{"compound": "BaSrHfZrO6", "space_group": "Pmmm, orthorhombic", "system": "lattice parameters set to BaCaHfZrO6 values", "method": "HSE06@PBE", "calculated smallest direct gap [eV]": 5.358}
{"compound": "InGaSe2", "system": "two-dimensional crystal, lattice parameters set to InGaS2 values", "method": "LDA (VWN)", "calculated band gap [eV]": 1.59}
{"compound": "3C-SiC", "space_group": "F-43m", "method": "DFT (LDA)", "energy relative to the R3m structure [meV/atom]": 0.61}
{"compound": "La2YScO6", "space_group": "P3m1, trigonal", "method": "DFT-PBE", "hole mass (harmonic mean over directions) [m_e]": 2.704}
{"compound": "cubic Li3Bi", "space_group": "Fm-3m", "system": "+1.2% biaxial strain in the (001) plane", "method": "DFT-PBEsol", "density [g/cm³]": 5.149, "mean distance to the nearest neighbour [Å]": 2.888, "shortest distance from Li to its first shell of neighbours [Å]": 2.888, "longest distance from Li to its first shell of neighbours [Å]": 2.888, "strain normal to the (001) plane [%]": -1.335, "observed": "unstrained Li3Bi (Fm-3m): density 5.03 g/cm³ (X-ray density)"}
{"compound": "Mn2SSe", "space_group": "P-6m2", "system": "+2% uniaxial strain along [1-100]", "method": "DFT-PBE", "remark": "doubtful", "density of states within about 0.2 eV of the Fermi level [states/eV per atom]": 0.178, "mean Fermi velocity [10⁵ m/s]": 2.912}
{"compound": "Mo2RhPt", "space_group": "Pmm2", "system": "-0.8% biaxial strain in the (100) plane", "method": "DFT (r2SCAN)", "remark": "doubtful", "mean Fermi velocity [10⁵ m/s]": 4.403}
{"compound": "ZnCdPbO3", "space_group": "P4mm, tetragonal", "system": "at 3 GPa", "method": "r2SCAN+rVV10", "lattice constant a [Å]": 4.012, "lattice constant c [Å]": 10.95, "density [g/cm³]": 8.161, "mean distance to the nearest neighbour [Å]": 2.146, "shortest distance from O to its first shell of neighbours [Å]": 2.038, "longest distance from O to its first shell of neighbours [Å]": 2.342}
{"compound": "Mn4GaAlB4", "space_group": "C2/m, monoclinic", "system": "(010) in-plane biaxial strain of +1%", "method": "DFT-PBEsol", "net moment [μB per atom]": 0.19}
{"compound": "Ta2O5", "space_group": "Cmmm, orthorhombic", "system": "(001) in-plane biaxial strain of +1%", "method": "DFT-PBEsol", "longest distance from Ta to its first shell of neighbours [Å]": 2.217, "strain normal to the (001) plane [%]": -0.108}
{"compound": "1:2 ordered perovskite Ba3MgNb2O9", "system": "at 7.5 GPa", "method": "DFT (r2SCAN)", "change in volume [%]": -4.578}
{"compound": "Pb2SiC", "space_group": "P-6m2", "method": "DFT (LDA)", "lowest optical phonon at the zone centre (negative if imaginary) [cm⁻¹]": -256.1}
{"compound": "IrCu2", "space_group": "P-3m1, trigonal", "system": "(0001) in-plane biaxial strain of -4.5%", "method": "DFT-PBE", "lowest optical phonon at the zone centre (negative if imaginary) [cm⁻¹]": 78.66}
{"compound": "GeSi5N8", "space_group": "Pm, monoclinic", "system": "(001) in-plane biaxial strain of -2%", "method": "DFT-PBEsol", "longest distance from Si to its first shell of neighbours [Å]": 1.756, "strain normal to the (001) plane [%]": 1.488}
{"compound": "HgTiNSb", "space_group": "P3m1, trigonal", "system": "at 8 GPa", "method": "DFT-PBE", "lattice constant a [Å]": 3.917, "lattice constant c [Å]": 6.246, "density [g/cm³]": 7.689, "mean distance to the nearest neighbour [Å]": 2.132, "shortest distance from Sb to its first shell of neighbours [Å]": 2.660, "longest distance from Sb to its first shell of neighbours [Å]": 3.488}
{"compound": "WSeTe", "system": "two-dimensional crystal, uniaxial strain of -0.5% parallel to the shortest primitive vector", "method": "DFT-PBE", "calculated band gap [eV]": 1.40}